HgZnCdSe3 (space group Cc, no. 9) by BEEF-vdW -> ΔH_mix relative to HgZn2Se3 (Cc) and HgCd2Se3 (Cc) 2.000 meV atom⁻¹